Computed values

## KCu4Se3 (space group P4/mmm)
r2SCAN meta-GGA results
a: 3.968 Å
cell length c: 9.872 Å
density: 5.664 g/cm³
mean nearest-neighbour distance: 2.557 Å
experimental value: a = 4.019, c = 9.72 Å